compound; symmetry; system; method; remark; result
hydroxylated α-Al2O3(0001), with 15.3 bridging OH per nm²; -; "C atom (in a molecule with no bond to the surface; bonded to 2 H, O and C) of intact adsorbed SiMe3(OEt), coverage 0.73 per nm²"; r²SCAN ΔSCF on r²SCAN+rVV10 geometries; its lab check passed, but had no case like this; C 1s binding energy (referenced to the vacuum level of the adsorbate-free surface, calibrated to one measured line) 291.26 eV
Au; Fm-3m, no. 225; P_Au at the 60° 1/2⟨110⟩ dislocation, b = 1/2⟨110⟩, line direction ⟨110⟩, slip plane (111), defect spacing of 8.7 Å along the line; RPBE on PBEsol geometries; the same calculation in r2SCAN missed its lab check in other metals; dislocation binding energy E_b (E_b > 0 means attraction) 0.20 eV
SiO2/GaN structure with polar interfaces; -; "N atom (bonded to 1 Si at 1.77 Å and 3 Ga at 1.94 to 2.00 Å; bonded to the added Si; 1.5 Å into the GaN from the interface at the Ga face (0001) of GaN) at a Ga dangling bond (backed by three N) with Si in place of the Ga (charge +1; spin moment 1 μB; 0.8 Å into the GaN from the interface at the Ga face (0001) of GaN) in a stack"; HSE06 ΔSCF; "atoms' shifts narrowly missed their lab check; one small model of the interface; the mean of any spin-split line"; N 1s CLS vs. the same atom with the defect absent 1.07 eV
a-In-Zn-O (cation ratio In:Zn = 2:1); -; O atom (bonded to 3 In and 1 Zn at 1.99 to 2.23 Å), defect-free quenched configuration #8; LAK on r²SCAN geometries; "such values missed their lab check; a learned potential made the glass; the sign means little, as η is near 1"; oxygen-17 quadrupolar coupling C_Q -2.37 MHz
bond-breaking attack by aqueous HF, with HCl present, on the Si–O bond of the low-k SiOCH model cluster Si(CH3)2(OH)–OSiH3; -; extra explicit H2O: 3, etchant: 1 mol/L, preassociated, mechanism: associative; ωB97M-V/C-PCM//B3LYP-D4; this method missed its lab check; "complexation free energy at 25 °C (reactant complex minus separated reactants) 19.0 kJ/mol; first transition-state free energy with respect to infinitely separated reactants (silicon–fluorine bond formation and hydrogen transfer, 25 °C) 60.2 kJ/mol; free energy of intermediate 1 (adduct) at 25 °C with respect to the separated reactants 56.4 kJ/mol; Gibbs energy ΔG of transition state 2 (transfer of hydrogen) relative to the infinitely separated reactants at 25 °C 65.2 kJ/mol; free energy of intermediate 2 (an adduct) with respect to the isolated reactants at 25 °C 51.0 kJ/mol; relative Gibbs energy of the post-reaction complex (25 °C, separated reactants as zero) -1.8 kJ/mol"
HfF3-NH2 + OH⁻ reaction in water (Hf–N cleavage, cluster model of an oxidized Hf nitride surface); -; reactants plus 3 explicit H2O, etchant conc. 1 M, hydrolysis route; r²SCAN-D4/SMD//B3LYP-D4; "this method missed its lab check; includes the metal's uptake of water; the metal may hold too few waters"; "complexation free energy at 25 °C (reactant complex minus separated reactants) -196.1 kJ/mol; ΔG_TS relative to the free reactants for Hf–N bond scission at 25 °C -148.7 kJ/mol; relative Gibbs energy of the post-reaction complex (25 °C, separated reactants as zero) -192.1 kJ/mol"
bare tetragonal SrTiO3(001), SrO-ended; -; ordered monolayer of the phosphonic acid C10H6F17O3P (R-PO(OH)2 → RPO3H* + H*, R = 1H,1H,2H,2H-perfluorodecyl, H* on a surface anion), 2.2 molecules per nm², 2 per cell; r²SCAN+rVV10 on rev-vdW-DF2 geometries; "not checked against measurements; protons moved, so the layer isn't quite the equation's product; includes a rearrangement of the surface"; energy change per molecule on reaction of the gas with the uncoated surface (negative if energy is released) -4.42 eV
Ti5Si3 (titanium silicide); P63/mcm, no. 193; He bound to the Si vacancy, He at a site neighboring 2 Ti; RPBE on rescaled r²SCAN geometries; not checked against measurements; "vacancy trapping energy of interstitial helium neglecting zero-point energy (positive when trapping is favorable) 0.90 eV; E_b(He–vacancy) for interstitial He (positive = bound, incl. r²SCAN ZPE) 0.90 eV"
ZnO (zinc oxide); -; Ag-vacancy pair (Ag(Zn)–Va(Zn)), M_tot = 0 μ_B at q = -1, M_tot = 1 μ_B at q = -2; DD-r²SCAN + one-dimensional multiphonon theory with HSE06 coupling; "a lower electronic state was found; such values missed their lab check badly, and real capture can be far faster"; σ_n (direct multiphonon, 300 K, q = -1) 1.7e-21 cm²
bare Rh(111); -; ordered monolayer of the carboxylic acid C7HF5O2 (R-COOH → RCOO* + ½ H2, R = pentafluorophenyl); r²SCAN+rVV10 on rev-vdW-DF2 geometries; this kind of calculation missed its lab check; coverage Γ of lowest E per molecule (tested at 2.68, 3.22 and 4.02) 4.02 molecules/nm²
hydroxylated β-Ga2O3 substrate, (010) face, OH site density 5.8 nm^-2 (terminal) and 5.8 nm^-2 (bridging); -; reaction O-H* + Ga(acac)3 → O-Ga(acac)2* + Hacac (first ligand exchange), surface supercell of 1.37 nm²; HSE06-D3(BJ)//r²SCAN+rVV10; not checked against measurements; "E(separated products) − E(separated reactants) -0.13 eV; reaction energy from separated reactants to separated products, best site found -0.94 eV; E(adsorbed products) − E(separated reactants), before desorption -1.01 eV; ΔE_des of the gaseous product 0.88 eV"
reaction SiH3Cl* → SiH2Cl* + H* on Si-terminated NiSi2(111) precovered with 5.2 CH2CHCH2 per nm²; -; A = 1.15 nm²; rev-vdW-DF2; "not checked against measurements; the surface itself rearranges; the layer has a lower arrangement that the search missed; the search may have missed a lower arrangement of the layer"; reaction energy relative to isolated adsorbed species, without coadsorbate interactions -0.68 eV
IrSi (iridium silicide); Pnma, no. 62; V solute, Δμ_i ≤ 0 and vacancy E_f ≥ 0 as the only bounds on the rich limits, no limits from other compounds; r2SCAN meta-GGA; not checked against measurements; "equilibrium activation energy for diffusion by the interstitial mechanism, relative to its most stable site (Ir-rich limit) 3.36 eV; equilibrium activation energy for diffusion by the interstitial mechanism, relative to its most stable site (Si-rich limit) 4.04 eV"
hydrogenated amorphous silicon carbonitride (SiCN:H) with 21% H (modelled as Si46N32C26H28); -; reaction Si-C + H2 → Si-H + H-C of one molecule with one Si-C bond, at one 2.09 Å bond picked for a low transition state, with the attacked Si bonded to 2 N and 2 C, and the leaving C to 1 H and 3 Si at angles of 101°, 111° and 129° to the bond, in the product; r²SCAN+rVV10; the glass is a bond-switching model; "Si–C distance for the scissile bond (attacked to departing atom) 3.28 angstrom; distance between the attacked Si and the attacking H of the molecule 1.46 angstrom; H(attacking)–H(transferred) distance 1.45 angstrom; distance of the transferred hydrogen atom from the leaving carbon atom 1.08 angstrom"
aqueous HF + Sn(OH)3(OSnF2(OH)) reaction that gives SnF3(OH) + Sn(OH)4; -; solutes in molecular (undissociated) form, 1 M in pure water, implicit solvation only; r²SCAN-D4/SMD//B3LYP-D4; "checked against only a few measurements; the continuum hydrates HF too weakly"; ΔG_rxn at 25 °C -25.1 kJ/mol
extra iron atom in fluorosilicate glass (SiOF) with F content of 7%; -; total cell charge 0, mean over cells of the lowest-energy site; r²SCAN+rVV10 on r²SCAN geometries; "not checked against measurements; the glass is a bond-switching model"; "solution energy relative to bulk Fe 3.50 eV; insertion energy relative to an isolated Fe atom -1.39 eV"
a-SiO2 surface at a coverage of 4.1 OH/nm²; -; "band of the Si-O stretch of OH bonded to Si (mixed with the bend of OH bonded to Si; the highest in wavenumber of 3 such; one mode per cell) at the reacting site after the step O-H* + HfCl4 → O-HfCl3* + HCl, simulation cell of 1.5 nm²"; rev-vdW-DF2; "not checked against measurements; one small patch, and a learned potential made the glass; the product may have lower forms"; IR intensity per cell with the field normal to the surface 60 km/mol
PtSSe-on-PtS2 bilayer, with the PtSSe layer ordered S-Pt-Se upward, going from AbC AbC to AbC BcA stacking by sliding; -; stacking order: bottom → top, anions: uppercase, in-plane lattices: strained to match; DFT-LDA; "not checked against measurements; the LDA lacks long-range dispersion"; interlayer binding energy in AbC AbC stacking 22.90 meV Å⁻²
InGaZnO4 (R3m) with Ge on 4% of the In sites (4.9×10²⁰ cm⁻³); -; crystal with Ga and Zn in separate layers, periodic array of neutral dopants, at the undoped r2SCAN lattice, no spin-orbit coupling; r2SCAN meta-GGA; not checked against measurements; scattering potential of the dopant for conduction electrons (product of cell volume and r.m.s. matrix element, wave vector change 0.50 Å⁻¹, 0.80 eV from the band edge) 77 eV Å³
vapor-phase conversion of Rh(CH2CHCH2)(CO)2 into RhH(CH2CHCH2)(SiH3)(CO)2 via SiH4 oxidative addition; -; -; transition-state theory with Eckart tunneling on CCSD(T)//ωB97X-D3(BJ); "the same calculation in ωB97M-V missed its lab check on rates; a lower saddle may exist; part of the path wasn't followed, so the barrier may be higher; may be far slower at low pressure; its basis overbinds saddles with such heavy atoms, so the barrier is probably too low"; "log₁₀ of the rate coefficient in cm³ molecule⁻¹ s⁻¹ at 100 °C in the high-pressure limit -14.8; log₁₀ of the rate coefficient in cm³ molecule⁻¹ s⁻¹ at 200 °C in the high-pressure limit -14.5; log₁₀ of the rate coefficient in cm³ molecule⁻¹ s⁻¹ at 300 °C in the high-pressure limit -14.3; log₁₀ of the rate coefficient in cm³ molecule⁻¹ s⁻¹ at 400 °C in the high-pressure limit -14.1"
amorphous mixed oxide of indium, gallium and zinc in the atomic proportions 3:1:1; -; O atom (bonded to 3 In and 1 Zn at 1.92 to 2.34 Å), defect-free quenched configuration #5; LAK on r²SCAN geometries; "such values missed their lab check; a learned potential made the glass"; oxygen-17 quadrupolar coupling C_Q 1.60 MHz
rutile TiO2; P42/mnm, no. 136; Ga-vacancy pair (Ga(Ti)–Va(O)), charge 0, spin 1/2, about C1 symmetry, nucleus: Ti with 6 O at 1.84 to 2.06 Å, 2.82 Å from the atom with the most spin; PBEsol on HSE06 geometries; "not checked against measurements; the defect's images may have set the spin's place"; C_Q(⁴⁷Ti) 21.6 MHz
a-In-Ga-O (cation ratio In:Ga = 1:2); -; "O atom (bonded to 1 In and 2 Ga; 3.42 Å from the defect) at an O vacancy (charge 0; the missing O was bonded to 2 In and 1 Ga; nearest metals In at 1.8 Å, Ga at 1.8 Å, In at 2.5 Å, Ga at 3.6 Å and Ga at 3.6 Å)"; r2SCAN meta-GGA; "such values missed their lab check; a learned potential made the glass"; "oxygen-17 quadrupolar coupling C_Q 4.15 MHz; asymmetry parameter η of the electric field gradient tensor 0.34"
tetragonal (P42/nmc) HfO2 with Al on 6.25% of the cation sites and H on 3.12% of the anion sites; -; stress-free, one quasi-random Hf30Al2O62H2 cell; r²SCAN+rVV10; -; "effective coordination number around Al 4.0; average bond length of Al 1.818 angstrom; effective coordination number around Hf 6.5; average bond length of Hf 2.121 angstrom; effective coordination number around O 3.1; average bond length of O 2.097 angstrom"